| Crystal | Symmetry | Case | Theory | Remark | Result | experiment |
|---|---|---|---|---|---|---|
| Co₄Fe₈Si₃Ge | P-43m | - | HSE06 | doubtful: it includes the strain energy of another functional's geometry | formation energy -0.2 eV/atom | - |
| Ni₃Al (trinickel aluminide) | Pmmn | (001) surface, slab thickness = 4.3 Å | HSE06 | - | DOS within ~0.2 eV of EF 0.616 states/eV per atom | - |
| Pt₃TeSSe₄ | P3 | neutral Pt-on-Se antisite (site 2 of 2), 27-atom simulation cell | r2SCAN | - | DOS within ~0.4 eV of EF 0.224 states/eV per atom | - |
| Ta4IrCo | P4/mcc | (101) surface, 3.9 Å film | PET-OMat-S (machine-learned potential) | - | surface formation energy 2.6 J m-2 | - |
| NiCoFe₃ | P4mm | (110) surface, slab thickness = 6.9 Å | HISS | - | theoretical electronic band gap 0.0 eV | - |
| SrI₂ (strontium diiodide) | R-3m | isolated sheet, number of layers: 1 | mBEEF | - | CBM depth below vacuum 2.4 eV | - |
| W2Si3Ge | Amm2 | - | PBEsol | - | formation energy -0.3 eV/atom | - |
| Cs₂Se (dicesium selenide) | - | slab model of the (010) surface, ~10 Å thick, outermost Cs replaced by K | HSEsol | - | CBM depth below vacuum 1.2 eV | - |
| AlCu₂ | P-3m1 | (11-20) surface, slab thickness = 8.2 Å | MS-B86bl | - | E_vac − EF 4.6 eV | - |
| NbTaN₂ | Imm2 | - | PBEsol | - | isotropic aggregate VS 4.700 km/s; θD from the mean sound velocity 702.2 K | - |
| ZrS (zirconium monosulfide) | I4₁md | Mo at the Zr position, sublattice concentration 1/18 | HSE06 | doubtful: the k-points may have missed a band edge, or a crossing of bands | theoretical width of the largest electronic gap close to EF 0.236 eV; theoretical energy of the lowest unoccupied state relative to the highest occupied state 0.236 eV | undoped ZrS (NaCl type, Fm-3m): band gap = 0 eV (a metal, no gap) |
| Zn2PBr | I-42d | neutral P-on-Br antisite, 32-atom cell | r2SCAN+rVV10 | doubtful: the moment doesn't fit the electron count, so bands are partly filled on this k-mesh | theoretical width of the largest electronic gap close to EF 2.047 eV; theoretical energy of the lowest unoccupied state relative to the highest occupied state 0.000 eV | - |
| Fe₄ZrHf₃ | P4/mmm | - | WC | doubtful | DOS within ~0.2 eV of EF 0.474 states/eV per atom | - |
| Cu₂Hf | P6/mmm | (11-20) surface, slab thickness = 8.4 Å | r2SCAN+rVV10 | doubtful | DOS within ~0.2 eV of EF 0.718 states/eV per atom | - |
| ilmenite-type zinc metasilicate | R-3 | Cd at the Zn position, sublattice concentration 1/8 | PBEsol | - | substitutional energy 1.2 eV | - |
| LiAgSO4 | I-4 | - | r2SCAN | - | me* 0.62 m₀ | - |